DFT results

Crystal & Space group & Case & Theory & Remark & Electron affinity χ [eV] \\
\hline
Ge1 Sc2 Se1 Te3 (010) & Imm2, orthorhombic & slab thickness = 8.8 Å & DFT (PBEsol) & - & 4.02 \\
Ge1 S1 & - & two-dimensional crystal & DFT (PBE) & - & 3.35 \\
CuPN2 & I-42d & (110) surface, 9.3 Å film & HSE06 hybrid DFT & - & 3.58 \\
InGaN2 & P3m1 & (11-20) surface, 5.0 Å film & HSE06@PBE & - & 4.51 \\
Al1 As1 In2 P2 (11$\bar{2}$0) & P3m1, trigonal & slab thickness = 8.3 Å & HSEsol & - & 3.79 \\
3R-MoSSe & R3m, rhombohedral & two-dimensional crystal, 1-layer-thick film & HSE06 hybrid DFT & doubtful & 4.18 \\
Bi1 Sb1 Se3 & R3m, rhombohedral & two-dimensional crystal, number of layers: 3 & DFT-LDA & - & 5.25 \\
ordered Cd$_{0.5}$Zn$_{0.5}$Se (11$\bar{2}$0) & P3m1, trigonal & slab thickness = 4.1 Å & DFT (PBE) & - & 3.16 \\
Pb2 S3 Sn1 (100) & Immm, orthorhombic & slab thickness = 8.3 Å & PW91 & - & 3.42 \\
Sn2CGe & Pmn21 & (100) surface, 3.9 Å film & r2SCAN meta-GGA & - & 3.81 \\
ordered ZnS$_{0.5}$Se$_{0.5}$ (11$\bar{2}$0) & P3m1, trigonal & slab thickness = 3.8 Å & BLYP+D3 & - & 2.40 \\
Si2 Sn1 (100) & C2/m, monoclinic & H-terminated 12.3 Å slab & SCAN & - & 3.80 \\
Al2 N3 Y1 (110) & Cmc2$_1$, orthorhombic & slab thickness = 5.0 Å & DFT (PBE) & - & 1.62 \\
AuBr & - & I substituting for Br in a sheet, 1 in 18 & HSE06 hybrid DFT & doubtful & 2.85 \\
Ge1 I2 & - & two-dimensional crystal & HSE06 hybrid DFT & - & 3.42 \\
delafossite CuInO$_2$ (11$\bar{2}$0) & - & slab thickness = 9.9 Å & DFT (PBEsol) & - & 4.35 \\
Mg3ZnO4 & P3m1 & (11-20) surface, 4.8 Å film & TPSS & - & 2.66 \\
Ge1 Si2 (010) & Imm2, orthorhombic & H-terminated 11.8 Å slab & r2SCAN meta-GGA & - & 3.54 \\
O5 S3 W4 & - & neutral vacant O site (site 3 of 4) in a sheet, 36 atoms/cell & PBEsol0 & doubtful & 3.81 \\
NaCoF4 & Cmmm & (010) surface, 3.6 Å film & DFT (PBEsol) & - & 6.63 \\
rocksalt CsCl (110) & - & slab thickness = 9.7 Å & DFT (PBE) & - & 1.20 \\
ordered W$_{0.5}$Mo$_{0.5}$Se$_2$ & Pmmn, orthorhombic & two-dimensional crystal, 1-layer-thick film & rev-vdW-DF2 & - & 3.92 \\
orthorhombic MgSiN$_2$ (010) & - & slab thickness = 9.7 Å & PBE+D3(BJ) & - & 2.69 \\
Si3N4 & - & (0001) film, about 7 Å thick, with Sb for the outermost N & r2SCAN meta-GGA & - & 3.66 \\